Formula & Space group & Case & Theory & Average volume per atom [Å3/atom] \\
\hline
Sc$_{4}$B$_{3}$Bi & P3m1 & - & DFT-r2SCAN & 16.6 \\
Cu$_{2}$TaO$_{4}$ & Pnma & - & r2SCAN+rVV10 & 10.9 \\
Ti8Pt9Ge8 & F-43m & no spin & DFT-r2SCAN & 17.3 \\
YAgTa$_{2}$Te$_{6}$ & P$\bar{1}$ & - & r2SCAN+rVV10 & 28.6 \\
LaFe$_{4}$Al$_{8}$ & P1 & - & DFT-r2SCAN & 15.4 \\
ZnHfRuO6 & Pbcn & - & r2SCAN+rVV10 & 11.1 \\
K$_{2}$Nb$_{4}$O$_{11}$ & C2/c & - & DFT-r2SCAN & 12.4 \\
ZrMnAu2 & P4/nmm & - & DFT-r2SCAN & 18.3 \\
GdY$_{3}$RuI$_{5}$ & P1 & - & DFT-r2SCAN & 35.3 \\
Mn$_{4}$AlSnGe & P4/nmm & - & DFT-r2SCAN & 15.9 \\
Au$_{4}$S & Pm & NSP calculation & r2SCAN+rVV10 & 20.0 \\
Ti$_{7}$Ge & Pmmn & - & DFT-r2SCAN & 16.6 \\
GaV$_{2}$O$_{6}$ & Cm & - & DFT-HSE06 & 14.7 \\
Hf$_{3}$S$_{5}$ & P$\bar{1}$ & - & r2SCAN+rVV10 & 20.6 \\
MnSc$_{2}$In$_{2}$Al$_{3}$O$_{12}$ & P$\bar{6}$m2 & - & DFT-r2SCAN & 10.8 \\
MnSc2O4 & Fd-3m & - & r2SCAN+U & 12.3 \\
Y4Mn3Al5 & P-6m2 & - & DFT-r2SCAN & 20.2 \\
VW$_{2}$ & P$\bar{3}$m1 & - & DFT-r2SCAN & 15.0 \\
Be$_{23}$Si$_{5}$N$_{22}$ & Pm & - & DFT-r2SCAN & 7.4 \\
Cs5Li3Al6TiF30 & Cm & - & DFT-r2SCAN & 15.8 \\
V5Mn2Zn3 & P4/mmm & - & DFT-r2SCAN & 13.4 \\
GeRu$_{2}$O$_{5}$ & P2$_{1}$/c & - & DFT-r2SCAN & 10.3 \\
Co$_{3}$MnSe$_{4}$ & P$\bar{3}$m1 & - & r2SCAN+rVV10 & 17.9 \\
RuNbO$_{5}$ & C2 & - & r2SCAN+rVV10 & 11.2 \\